Within HSE06 ΔSCF on r2SCAN+rVV10 geometries, a C atom (in C3H9Si; bonded to 3 H and Si; C-Si 1.87 Å) of reacted SiMe3Cl (split into C3H9Si (on O) and Cl (on Zr)) on fluorinated monoclinic ZrO2(001), with 7.5 bridging F per nm² (coverage 0.93 per nm²) (remark: not checked against measurements; other products may be lower) is found to have a core-level C 1s binding-energy shift (relative to C bonded to 3 H and Si in gaseous SiMe3Cl) of -0.59 eV. Within PBEsol ΔSCF on r2SCAN+rVV10 geometries, a C atom (in C12H21O5Ti; bonded to 3 H and O; one of 2 alike) of the adsorbed product of the step O-Ti(C5Me5)(OMe)2* + O3 → O-Ti(OMe)2(C5Me5O3)* (earlier: Ti(C5Me5)(OMe)3 binds at O-H and loses OMe as MeOH) on α-cristobalite SiO2(101) slab with single (Q3) silanols at a coverage of 4.9 nm⁻² (coverage 0.61 per nm²) (remark: not checked against measurements; the product may have lower forms) is found to have a core-level C 1s binding-energy shift (relative to C bonded to 3 H and O in gaseous Ti(C5Me5)(OMe)3) of 0.34 eV. Within PBEsol ΔSCF on r2SCAN+rVV10 geometries, a C atom (in C5H16NSi, which has no bond to the surface; bonded to 3 H and Si; C-Si 1.87 Å) of reacted SiMe3(NMe2) (turned into C5H16NSi (with H from the slab, with no bond to the surface)) on GaN(0001) surface with 3/4 of the topmost Ga atoms terminated by OH and the remaining 1/4 by H2O (coverage 0.95 per nm²) (remark: not checked against measurements; the slab has an unscreened polarization field; the surface is metastable, as it has a lower form; other products may be lower) is found to have a core-level C 1s binding-energy shift (relative to C bonded to 3 H and Si in gaseous SiMe3(NMe2)) of 0.97 eV. A pair made of interstitial fluorine and a vanadium-on-silicon substitution in 4H-CSi (4H polytype, charge 0, on the Si site with 4 C at 1.89 to 1.90 Å, atom: C with 3 Si at 1.86 to 1.93 Å, 1 V at 1.97 Å and 1 F at 2.28 Å, 2.0 Å from the defect) was studied in PBEsol ΔSCF on r2SCAN geometries (remark: such values missed their lab check), where its core-level C 1s binding-energy shift (relative to the same site in the perfect crystal) equals -0.05 eV and its core-level C 1s binding-energy shift (relative to the mean over C's sites in the perfect crystal) equals -0.07 eV.